We ran GFN1-xTB (tight binding) on β-N<sub>4</sub>Si<sub>3</sub> (+1% biaxial strain in the (10-10) plane) and found that its hole mass (harmonic mean over directions) is 1.671 m_e, its energy relative to the unstrained cell is 2.412 meV/atom and its mean in-plane stress, positive in tension is 3.383 GPa.
When CaO<sub>6</sub>Zn<sub>5</sub> in No. 8 is calculated with PBE (remark: doubtful), the hole mass (harmonic mean over directions) is 0.740 m_e.
We ran r2SCAN+D3(BJ) on HLiO in No. 129 (+2% biaxial strain in the (001) plane) and found that its hole mass (harmonic mean over directions) is 1.862 m_e, its energy relative to the unstrained cell is 1.672 meV/atom and its mean in-plane stress, positive in tension is 1.760 GPa.
When a two-dimensional crystal of Bi<sub>2</sub>Sb<sub>4</sub>Te<sub>9</sub> (-2% biaxial strain in its plane) is calculated with rSCAN, the hole mass (harmonic mean over directions) is 0.250 m_e.
When Cd<sub>2</sub>MgO<sub>4</sub>Zn in No. 156 is calculated with PBE, the hole mass (harmonic mean over directions) is 0.353 m_e.
When ilmenite NiO<sub>3</sub>Ti in No. 148 (+1.2% uniaxial strain along [1-100]) is calculated with PBE (remark: doubtful), the hole mass (harmonic mean over directions) is 1.707 m_e.
We ran LDA on CdHg2Zn5Se8 in Pm (remark: doubtful: the gap is so narrow that the bands may be inverted) and found that its hole mass (harmonic mean over directions) is 0.094 m_e.
We ran PBE on ordered Ga<sub>0.5</sub>Al<sub>1.5</sub>O<sub>3</sub> in No. 146 (-1.2% biaxial strain in the (0001) plane) and found that its hole mass (harmonic mean over directions) is 1.814 m_e, its energy relative to the unstrained cell is 4.577 meV/atom and its mean in-plane stress, positive in tension is -6.481 GPa.
When a two-dimensional crystal of PtS<sub>2</sub>Se<sub>2</sub>Sn (+1.6% biaxial strain in its plane) is calculated with PW91, the hole mass (harmonic mean over directions) is 0.441 m_e.
We ran PBE on HgI<sub>4</sub>Li<sub>2</sub> in No. 82 and found that its hole mass (harmonic mean over directions) is 0.794 m_e.
We ran rev-vdW-DF2 on BrCsGeI<sub>2</sub> in No. 123 and found that its hole mass (harmonic mean over directions) is 0.049 m_e, its shear modulus (Hill average) is 12.58 GPa, its Young's modulus (Hill average) is 31.59 GPa, its elastic constant C11 is 46.97 GPa and its elastic constant C12 is 6.40 GPa.
When Mo<sub>2</sub>SSe<sub>7</sub>W<sub>2</sub> in No. 156 (-1.5% biaxial strain in the (0001) plane) is calculated with PBE+D3(BJ), the hole mass (harmonic mean over directions) is 1.170 m_e, the energy relative to the unstrained cell is 6.819 meV/atom and the mean in-plane stress, positive in tension is -3.725 GPa.
We ran LDA on ordered Sr<sub>0.5</sub>Ba<sub>0.5</sub>F<sub>2</sub> in No. 123 (remark: doubtful) and found that its hole mass (harmonic mean over directions) is 2.763 m_e.
When CaCuO<sub>12</sub>V<sub>4</sub> in No. 2 (+1.5% biaxial strain in the (001) plane, other dimensions held) is calculated with PBE (remark: doubtful), the hole mass (harmonic mean over directions) is 3.436 m_e.
When GeO<sub>6</sub>SiZr in No. 3 (at 5 GPa) is calculated with PBE (remark: doubtful), the hole mass (harmonic mean over directions) is 2.696 m_e.
When HfO<sub>6</sub>Pb<sub>2</sub>Zr in No. 99 is calculated with PBEsol+U, the hole mass (harmonic mean over directions) is 0.614 m_e.
We ran PBEsol on ordered Hg<sub>0.2</sub>Zn<sub>0.8</sub>S in No. 160 and found that its hole mass (harmonic mean over directions) is 0.416 m_e.
We ran PBE on O<sub>6</sub>PbSbTa in No. 216 (remark: doubtful) and found that its hole mass (harmonic mean over directions) is 1.726 m_e.
When LiNbO<sub>3</sub> in No. 12 (-2.25% biaxial strain in the (010) plane) is calculated with LDA, the hole mass (harmonic mean over directions) is 1.447 m_e.
When NbO<sub>5</sub>Ta in No. 10 (-1% biaxial strain in the (010) plane) is calculated with PBEsol, the hole mass (harmonic mean over directions) is 1.723 m_e, the energy relative to the unstrained cell is 4.146 meV/atom and the mean in-plane stress, positive in tension is -5.234 GPa.
We ran r²SCAN on Bi<sub>2</sub>Ge<sub>2</sub>SeTe<sub>4</sub> in No. 8 and found that its hole mass (harmonic mean over directions) is 0.102 m_e.
When Al<sub>2</sub>LuO<sub>6</sub>Y in No. 44 is calculated with PBEsol, the hole mass (harmonic mean over directions) is 1.025 m_e, the shear modulus (Hill average) is 102.3 GPa, the Young's modulus (Hill average) is 262.2 GPa, the Poisson's ratio (Hill average) is 0.281 and the longitudinal speed of sound in a polycrystal is 6.995 km/s.
We ran rVV10 on SnGeSeTe in R3m (remark: doubtful) and found that its hole mass (harmonic mean over directions) is 0.211 m_e.
When K<sub>3</sub>O<sub>8</sub>Ta in No. 121 (+1.5% biaxial strain in the (001) plane, other dimensions held) is calculated with r2SCAN+D3(BJ)-ATM, the hole mass (harmonic mean over directions) is 4.044 m_e, the energy relative to the unstrained cell is 2.444 meV/atom and the mean in-plane stress, positive in tension is 1.677 GPa.